1. Mg2Pt3Si5 in Cmc21: DFT (r2SCAN) mean Bader charge on magnesium atoms 1.67 e, mean Bader charge on platinum atoms -2.10 e, mean Bader charge on silicon atoms 0.59 e
2. sodium hafnium telluride (Na2HfTe3) in C2/m, No. 12: r²SCAN+rVV10 Hf-site Vzz -2.91 ×10²¹ V/m², asymmetry parameter of the electric field gradient at Hf 0.04, magnitude of e²qQ/h at the Hf site 237 MHz, highest pure quadrupole resonance frequency of hafnium 50.8 MHz
3. scandium oxybromide in Pmmn, No. 59: r²SCAN+rVV10 ∂Eg/∂p 38.9 meV/GPa, calculated volume deformation potential of the band gap aV -1.11 eV, calculated dE_g^dir/d ln V -0.15 eV, B 28.7 GPa
4. cesium sodium chromium bromide (Cs3NaCr2Br9) in P-3m1, No. 164: r²SCAN+U+rVV10 mean Bader charge on cesium atoms 0.85 e, mean Bader charge on sodium atoms 0.87 e, mean Bader charge on chromium atoms 1.41 e, mean Bader charge on bromine atoms -0.69 e